bond-breaking step CH$_3$CH$_2$I* → C$_2$H$_5$* + iodine adatom on rhodium (111) with a preadsorbed CH$_2$CHCH$_2$ density of 3.0 nm⁻², 1.01 nm² cell
functional: rev-vdW-DF2
remark: this method missed its lab check on clean surfaces' barriers; any barrier to entering the layer is left out
energy of the activated complex relative to the reactant in the gas phase: -0.52 eV

cubic molybdenum (Mo) in Im-3m, cubic, random distribution of Ar on the Mo sublattice, 6.0 per 100 lattice sites
functional: PBEsol
density of states at the Fermi level: 0.64 states/(eV atom)

Si dangling bond backed by two Si and one Ge near the interface of the HfO$_2$/SiO$_2$ stack on Si$_{0.5}$Ge$_{0.5}$(001) strained to Si, 0.5 Å into the Si0.5Ge0.5 from interface 1, the upper (001) face of Si0.5Ge0.5 against SiO2, total charge 0, reaction: Si• + H2 → Si-H + H
functional: LC-ωPBE
remark: one path at one site in one model; the bonds that change differ from those named; the same calculation in HSE06 missed its lab check
reaction energy for infinitely separated reactants and products: 0.93 eV

anatase TiO2 with 2 La for Ti and 1 W for Ti in 16 formula units, lowest arrangement found, stress-free, space group P1, the ideal anatase cell's axes a ≤ b
functional: r2SCAN+rVV10
remark: not checked against measurements
length of lattice vector a: 3.767 Å
b lattice parameter: 3.849 Å
unit-cell edge length c: 10.338 Å
volume per formula unit: 37.47 Å3
maximum deviation of the cell angles from 90°: 0.7 deg

monoclinic hafnium(IV) oxide, substitutional N impurity at the O site adjacent to a substitutional Zr impurity at the Hf site, charge 0, spin 1/2, on the O site with 3 Hf at a mean 2.08 Å, about C1 symmetry, nucleus: O with 1 Zr at 2.04 Å and 2 Hf at 2.05 to 2.15 Å, 2.79 Å from the atom with the most spin
functional: PBEsol on HSE06 geometries
remark: this charge is never the stable one
isotropic hyperfine interaction with the oxygen-17 nucleus: -9.85 MHz
anisotropic part b of the ¹⁷O hyperfine interaction (A∥ = a$_{iso}$ + 2b): -7.16 MHz
spin density integrated over the atom's Voronoi cell: 0.045 electrons

Sn at the Σ7 (0001) twist grain boundary in hcp Ru, one solute atom per 1.33 nm²
functional: RPBE
remark: the same calculation in r2SCAN missed its lab check
segregation energy at the most stable site, relative to a substitutional site in bulk Ru (negative = favorable segregation): -0.72 eV

the reaction IrCp(CO)2* → IrCp(CO)* + CO* on Ir(211) precovered with 5.5 H per nm², 1.82 nm² cell
functional: optB88-vdW//rev-vdW-DF2
remark: the same calculation in rev-vdW-DF2 missed its lab check on clean surfaces' barriers; an adsorbate's ring lies on the surface, and has nearly left its metal
activation energy (E$_a$) relative to the adsorbed reactant state: 0.05 eV

gas-phase abstraction Al(CH3CH(CH3)O)(CH3)2 + H → Al(CH3CH(CH3)O)(CH2)(CH3) + H2
functional: ωB97X-D3(BJ)
length of the first reactant's carbon–hydrogen bond undergoing reaction: 1.10 Å
C-H Mayer BO (reacting bond, reactant 1): 0.93
Hirshfeld atomic charge on aluminum in reactant 1: 0.61 e
Hirshfeld charge q(C) at the first reactant's reaction site: -0.31 e

aqueous cleavage of the Si-Si bond of SiF-Si at a corner of a ten-atom cage cut from silicon and capped with H, as on a (111) face (a cluster model of silicon) by HF with H3O⁺, 3 further explicit waters, etchant at 1 mol/L, its parts already together, associative path
functional: r2SCAN-D4/SMD//B3LYP-D4
remark: this method missed its lab check; the change with temperature is unreliable
log10 of the Eyring rate constant per bond (s⁻¹) at 80 °C and 1 M preassociated etchant: -7.5

initially bare Ag(111), after adsorbing 10.4 Br per nm², 0.86 nm² cell
functional: r2SCAN+rVV10
remark: a rebuilt layer, which a real surface needn't reach
number of broken back bonds per cell: 21

glassy HfAl$_2$O$_5$, reaction Al-O + H2 → Al-H + H-O of one molecule with one Al-O bond, at one 1.79 Å bond picked as typical, with the attacked Al bonded to 4 O, and the leaving O to 1 Al and 2 Hf at angles of 120° and 128° to the bond
functional: r2SCAN+rVV10
remark: barely checked against measurements; a learned potential made the glass; other bonds change too; probably about 0.2 eV too low, to judge by coupled cluster on molecules; the search is unsure in glasses with a metal; the attacked bond doesn't fully break
energy of the activated complex relative to the free gas and the bare glass: 2.52 eV
energy barrier relative to the most stable pre-reaction complex at the bond: 2.29 eV

wurtzite AlN in P63mc, Sr on Al's site, net spin 2 μB at charge +1 and 1 μB at charge 0
functional: HISS
configuration coordinate displacement ΔQ for the +1/0 transition: 1.93 amu^½ Å
largest atomic displacement between the +1 and 0 charge states: 0.15 Å

LaF$_3$ (0001), reaction La* + 3 F* + 2 Htfac(g) → La vacancy + LaF(tfac)2(g) + 2 HF(g) (tfac = trifluoroacetylacetonate) at a top La atom (originally bonded to 9 F), 1.33 nm² cell
functional: r2SCAN+rVV10
remark: this method missed its lab check on which materials etch
ΔE$_{overall}$ per atom removed: 5.59 eV

bilayer of α-In2Se3-type In2Te3 (fourfold side down) on α-In2Se3-type In2Te3 (fourfold side up) in AcBbA CbBaC stacking, sites lettered from the bottom, anions in capitals
functional: optB86b-vdW
remark: not checked against measurements
rigid-layer shear mode frequency: 12.7 cm⁻¹
ω$_{LBM}$ (rigid layers): 17.5 cm⁻¹

Si vacancy with added 2 H near the interface of SiO2 on the polar faces of 4H-SiC, 0.7 Å into the 4H-SiC from interface 1, the Si face, (0001), of 4H-SiC against SiO2
functional: HSE06
remark: one site in one model; the defect moves or rebonds away from this site; includes a wider rearrangement of the stack; a broken-symmetry spin state; not checked against measurements
total energy gain from adding 2 free H atoms, charge state 0 throughout: 7.16 eV

alpha-quartz GeO2 in P3121, interstitial H next to interstitial H, charge +1, spin 1/2, about C1 symmetry, nucleus: O with 1 H at 0.98 Å and 2 Ge at 1.80 to 2.19 Å, 2.19 Å from the atom with the most spin
functional: r2SCAN on HSE06 geometries
remark: this charge is never the stable one
electric quadrupole interaction constant eQV_zz/h of O-17: 7.24 MHz
spin density integrated over the atom's Voronoi cell: 0.122 electrons

β-Si$_3$N$_4$(0001) surface with 6.0 OH/nm² and 6.0 NH/nm², one impact of a neutral 25 eV Ar atom, incident along the normal, aimed at a point 0.1 Å from the highest Si atom, on a line that passes 0.96 Å from O 1.2 Å above the top and 1.84 Å from H 1.1 Å above the top, slab at 0 K, depths below the host's highest atom, negative above it
functional: r2SCAN molecular dynamics
remark: the total energy wasn't well conserved; one trajectory, not a mean
net potential-energy increase ΔE$_p$ after 1.2 fs: -0.01 eV
net potential-energy increase ΔE$_p$ after 7.1 fs: 0.14 eV
net potential-energy increase ΔE$_p$ after 13 fs: 1.43 eV
net potential-energy increase ΔE$_p$ after 19.1 fs: 5.57 eV
net potential-energy increase ΔE$_p$ after 20.3 fs: 6.16 eV
net potential-energy increase ΔE$_p$ after 27.1 fs: 6.08 eV

monoclinic (P21/c) Hf0.5Zr0.5O2 with Al on 6.25% of the cation sites and F on 3.12% of the anion sites, stress-free, one quasi-random Hf15Zr15Al2O62F2 cell
functional: PBEsol
mean strain-clamped static permittivity, electronic plus ionic: 19.0
minimum principal value of the static relative permittivity tensor at fixed strain: 15.8
middle eigenvalue of the static dielectric tensor at fixed strain: 20.2
ε$_{max}$^S (static, largest principal value): 20.9

orthorhombic titanium disilicide (TiSi$_2$) in Fddd, orthorhombic, isolated 2.98 nm thick (001) slab, with a the shortest axis and c the longest, 14 atomic layers, with 5.1 F atoms/nm² adsorbed in an ordered layer on the top face, 300 K, current along [1-10], by projection on atomic spheres
functional: r2SCAN
fraction of the ballistic conductance carried by layer 6 from the top (Ti/Si): 7.8 %
fraction of the ballistic conductance carried by layer 7 from the top (Ti/Si): 7.9 %
fraction of the ballistic conductance carried by layer 8 from the top (Ti/Si): 7.7 %
fraction of the ballistic conductance carried by layer 9 from the top (Ti/Si): 7.3 %
fraction of the ballistic conductance carried by layer 10 from the top (Ti/Si): 6.6 %
fraction of the ballistic conductance carried by layer 11 from the top (Ti/Si): 6.3 %

tetragonal TiAlN$_2$ in I4$_1$/amd, tetragonal, V_Ti–Cl complex
functional: r2SCAN
remark: not checked against measurements; the small cell strains the interstitial, raising its energy; the lone vacancy reconstructs, with one Al atom moved from its own site to a site of Ti
log10 of the vacancy-to-host-atom ratio at which half of the chlorine is trapped at 100 °C: -22.6
log10 of the vacancy-to-host-atom ratio at which half of the chlorine is trapped at 400 °C: -12.3
log10 of the vacancy-to-host-atom ratio at which half of the chlorine is trapped at 800 °C: -7.6

hexagonal tantalum disilicide (TaSi$_2$) in P6$_2$22, hexagonal, substitutional Rh impurity at the Ta site, rich limits set by the pure elements or spontaneous vacancies, ignoring other compounds
functional: optB86b-vdW on r2SCAN geometries
remark: not checked against measurements
dissolution energy of Rh from bulk Rh (Ta-rich): 0.94 eV
dissolution energy of Rh from bulk Rh (Si-rich): -0.42 eV

TiN in Fm-3m, Bi on N's site
functional: r2SCAN
Bi Bader charge: -0.77 e
atomic magnetic moment of bismuth: 0 μ_B
V$_{rel}$: 24.8 Å3
shortest Bi-Ti interatomic distance: 2.44 Å
shortest Bi-N interatomic distance: 3.04 Å

the reaction SiH* → H* + Si* on Si-terminated Mo3Si(110) precovered with 8.9 C per nm², 1.35 nm² cell
functional: harmonic transition-state theory on r2SCAN+rVV10//rev-vdW-DF2
remark: the same calculation in rev-vdW-DF2 missed its lab check on clean surfaces' barriers; the surface itself rearranges; the layer rearranges into a higher form than its reference, and a lower one may exist; an adsorbed atom has sunk below the surface; an adsorbed state may be short-lived; the barrier may be far too high, as the path may not begin at the reactant's lowest pose; may include a further rebuilding of the surface
base-10 logarithm of the per-site reverse rate constant in s⁻¹ at 300 °C and unit coverages: 2.9

clean GaAs(001) with α-type c(4×4) reconstruction, reaction CCl4(g) → CCl3* + Cl* (dissociative adsorption; CCl3 goes to the As atom and Cl to the Ga atom) at the two atoms of one dimer (bare Ga and bare As), the dimer is the middle one of its block, 1.28 nm² cell
functional: r2SCAN+rVV10
transition-state interatomic distance of the C–As bond made in the reaction: 4.22 Å
transition-state interatomic distance of the Cl–Ga bond made in the reaction: 2.36 Å
TS bond length of the C–Cl bond that is cleaved: 2.21 Å
lower bound on the imaginary frequency of the transition state: 253 cm⁻¹